Simulation summary

HSE06 on r2SCAN geometries run on amorphous indium zinc oxide with an atomic In:Zn ratio of 2:1, O atom (bonded to 4 In; 3.35 Å from the defect) at interstitial H (charge -1; as H on metal; nearest metals In at 1.9 Å, In at 1.9 Å, In at 3.0 Å, In at 3.1 Å and In at 3.4 Å) (remark: such values missed their lab check; a learned potential made the glass; the structure isn't a minimum in HSE06; usually not the lowest form at this charge) finished: ¹⁷O QCC (C_Q) = -1.70 MHz
rev-vdW-DF2 run on AlF₃(ads) on Ru(0001) (remark: this method missed its lab check on binding energies) finished: ΔG_ads (harmonic approximation, 200 °C, 10 Pa) = -0.32 eV, ΔG_ads (harmonic approximation, 300 °C, 10 Pa) = -0.07 eV, ΔG_ads (harmonic approximation, 400 °C, 10 Pa) = 0.17 eV
r2SCAN on r2SCAN+rVV10 geometries run on hexagonal 2H-MoSe₂ (P63/mmc) with Mo sites 2% occupied by Nb (3.2×10²⁰ dopants/cm³), layered bulk, periodic dopants (q = 0), undoped r2SCAN+rVV10 cell, w/o SOC (remark: not checked against measurements) finished: number of free holes per dopant atom = 1
rev-vdW-DF2 run on bromine ad-atom on a single freestanding sheet of 2H-phase WS₂ finished: thermodynamically stable charge state with the Fermi level at mid-gap = 0.00 e
LDA run on a parallel bilayer of PtS2 in AbC AbC stacking, sites lettered from the bottom, anions in capitals (remark: not checked against measurements) finished: energy of the valence band top measured from the vacuum level above = -5.577 eV, vacuum-aligned CBM (top-side vacuum reference) = -4.954 eV
rev-vdW-DF2//r2SCAN+rVV10 run on AlN(10-10) with coadsorbed OH (one on each surface Al) and H (one on each surface N), etch step *Al + *OH + HBr(g) → *Al-Br + H2O(g) (HBr turning OH into H2O), A_cell = 0.93 nm² (remark: not checked against measurements; a barrierless path may exist; a higher saddle may lie on the way; the saddle covers only a later part of the step; the saddle covers only part of the step; the surface is metastable, as it has a lower form) finished: backward barrier from the surface-bound products = 0.58 eV
harmonic transition-state theory on r2SCAN+rVV10//rev-vdW-DF2 run on *BHCl → *BH + *Cl over Ni(111) (remark: the same calculation in rev-vdW-DF2 missed its lab check on barriers; the saddle has no imaginary mode on a rigid slab) finished: base-10 logarithm of the forward reaction rate constant in s⁻¹ at 200 °C = 8.2, base-10 logarithm of the forward reaction rate constant in s⁻¹ at 300 °C = 9.0, base-10 logarithm of the forward reaction rate constant in s⁻¹ at 400 °C = 9.5, log10 of the reverse rate constant in s⁻¹ at 300 °C, per site at unit coverages = 5.5
rev-vdW-DF2 run on Ni(Me-amd) adsorbed on Ni-terminated δ-Ni2Si(100) (axes b < a < c), Me-amd: N,N'-dimethylacetamidinate finished: q_Bader(ads) = -0.36 e, adsorbate-induced work function change, one adsorbate per 1.05 nm² = -1.13 eV, highest adsorbate normal-mode frequency (harmonic approximation) = 3055 cm⁻¹